Simulation summary

[r2SCAN ΔSCF] amorphous InGaZnO4, Zn atom (neighbours O at 1.90, 1.96 and 2.10 Å; H at 1.72 Å; nearest metal Zn at 2.94 Å; 1.72 Å from the defect) at an O vacancy holding one H (charge -1; as H on metal; the missing O was bonded to 3 In and 1 Zn; nearest metals In at 2.1 Å, Zn at 2.3 Å, In at 2.5 Å, In at 2.8 Å and Ga at 3.0 Å) (remark: not checked against measurements; a learned potential made the glass; it may ionize in a larger cell; metals trap two of the electrons, and in HSE06 such forms are almost never as stable as charge +1; includes a lasting rearrangement of the glass; without the cell's charged background, about 0.2 eV higher per unit of positive charge): core-electron binding energy shift ΔCEBE of Zn 2p from the Zn mean in the defect-free film = 0.25 eV